An O atom (bonded to 1 Ga and 2 Zn at 1.84 to 2.00 Å) in amorphous gallium zinc oxide with an atomic Ga:Zn ratio of 1:5 (quenched, defect-free, sample ID 7) was studied in r²SCAN (remark: such values missed their lab check; a learned potential made the glass), where its ¹⁷O quadrupolar coupling constant C_Q equals 3.46 MHz and its EFG asymmetry parameter η equals 0.75. Within HSE06 on r2SCAN geometries, an O atom (bonded to 3 Ga at 1.86 to 1.91 Å) (the higher in coupling of 2 such) in amorphous gallium zinc oxide with an atomic Ga:Zn ratio of 5:1 (quenched, defect-free, sample ID 3) (remark: such values missed their lab check; a learned potential made the glass) is found to have a ¹⁷O quadrupolar coupling constant C_Q of 6.52 MHz. An O atom (bonded to 1 In, 1 Ga and 1 Zn; 2.57 Å from the defect) at interstitial H (charge -1; as a hydroxyl; nearest metals Ga at 2.5 Å, Ga at 2.6 Å, In at 2.8 Å, Ga at 2.8 Å and Ga at 3.6 Å) in amorphous InGaZnO_x (In/Ga/Zn molar ratio 1/4/1) was studied in r²SCAN (remark: such values missed their lab check; a learned potential made the glass; metals trap two of the electrons, and in HSE06 such forms are almost never as stable as charge +1), where its ¹⁷O quadrupolar coupling constant C_Q equals 5.29 MHz and its EFG asymmetry parameter η equals 0.33. An O atom (bonded to 2 In and 1 Ga at 1.86 to 2.16 Å) in amorphous InGaZnO_x (In/Ga/Zn molar ratio 2/3/1) (quenched, defect-free, sample ID 6) was studied in r²SCAN (remark: such values missed their lab check; a learned potential made the glass), where its ¹⁷O quadrupolar coupling constant C_Q equals 3.25 MHz and its EFG asymmetry parameter η equals 0.33. An O atom (bonded to 2 In and 2 Zn; 3.91 Å from the defect) at interstitial H (charge -1; as H on metal; nearest metals In at 1.8 Å, Zn at 2.2 Å, Zn at 2.5 Å, In at 2.7 Å and In at 3.0 Å) in amorphous indium zinc oxide with an atomic In:Zn ratio of 2:1 was studied in LAK on r2SCAN geometries (remark: such values missed their lab check; a learned potential made the glass; usually not the lowest form at this charge; includes a lasting rearrangement of the glass; the sign means little, as η is near 1), where its ¹⁷O quadrupolar coupling constant C_Q equals -1.13 MHz. An O atom (bonded to 3 In and 1 Zn at 1.95 to 2.23 Å) in amorphous indium zinc oxide with an atomic In:Zn ratio of 5:1 (quenched, defect-free, sample ID 4) was studied in r²SCAN (remark: such values missed their lab check; a learned potential made the glass), where its ¹⁷O quadrupolar coupling constant C_Q equals 2.71 MHz and its EFG asymmetry parameter η equals 0.28. Within LAK on r2SCAN geometries, an O atom (bonded to 3 Ga; 2.47 Å from the defect) at an O vacancy with one H 3.8 Å away (charge -1; as H on metal; the missing O was bonded to 2 Ga and 1 Zn; the metals nearest to the vacant site are Zn at 1.7 Å, Ga at 1.8 Å, Zn at 2.1 Å, Zn at 2.4 Å and Zn at 2.8 Å) in amorphous gallium zinc oxide with an atomic Ga:Zn ratio of 1:2 (remark: such values missed their lab check; a learned potential made the glass; metals trap two of the electrons, and in HSE06 such forms are almost never as stable as charge +1) is found to have a ¹⁷O quadrupolar coupling constant C_Q of 5.88 MHz. An O atom (bonded to 2 In and 1 Ga; 3.14 Å from the defect) at an O vacancy (charge 0; the missing O was bonded to 2 In and 1 Ga; nearest metals Ga at 1.4 Å, In at 2.1 Å, In at 2.5 Å, Ga at 2.9 Å and Ga at 3.3 Å) in amorphous indium gallium oxide with an atomic In:Ga ratio of 1:2 was studied in LAK on r2SCAN geometries (remark: such values missed their lab check; a learned potential made the glass), where its ¹⁷O quadrupolar coupling constant C_Q equals 4.02 MHz. An O atom (bonded to 2 In and 1 Ga at 1.83 to 2.28 Å) in amorphous In-Ga-Zn oxide (In:Ga:Zn = 3:2:1) (defect-free, quenched sample 7) was studied in r²SCAN (remark: such values missed their lab check; a learned potential made the glass), where its ¹⁷O quadrupolar coupling constant C_Q equals -3.71 MHz and its EFG asymmetry parameter η equals 0.67. Within r²SCAN, an O atom (bonded to 2 In and 1 Ga; 3.10 Å from the defect) at an O vacancy holding one H (charge +1; as H on metal; the missing O was bonded to 1 In and 2 Ga; nearest metals Ga at 1.8 Å, Ga at 2.0 Å, In at 2.6 Å, In at 3.3 Å and In at 3.3 Å) in amorphous indium gallium oxide with an atomic In:Ga ratio of 2:1 (remark: such values missed their lab check; a learned potential made the glass) is found to have a ¹⁷O quadrupolar coupling constant C_Q of 5.20 MHz and an EFG asymmetry parameter η of 0.86. An O atom (bonded to 3 In and 1 Ga; 2.59 Å from the defect) at interstitial H (charge -1; as H on metal; nearest metals In at 1.8 Å, In at 2.3 Å, Ga at 2.4 Å, Ga at 2.6 Å and Ga at 2.9 Å) in amorphous In-Ga oxide (In:Ga = 3:1) was studied in r²SCAN (remark: such values missed their lab check; a learned potential made the glass; it may ionize in a larger cell; usually not the lowest form at this charge), where its ¹⁷O quadrupolar coupling constant C_Q equals -2.13 MHz and its EFG asymmetry parameter η equals 0.73. An O atom (bonded to 3 Ga; 3.26 Å from the defect) at an O vacancy holding one H (charge +1; as H on metal; the missing O was bonded to 1 In and 2 Ga; nearest metals Ga at 2.0 Å, In at 2.1 Å, Ga at 3.0 Å, Ga at 3.1 Å and Ga at 3.6 Å) in amorphous indium gallium oxide with an atomic In:Ga ratio of 1:5 was studied in HSE06 on r2SCAN geometries (remark: such values missed their lab check; a learned potential made the glass), where its ¹⁷O quadrupolar coupling constant C_Q equals 5.72 MHz.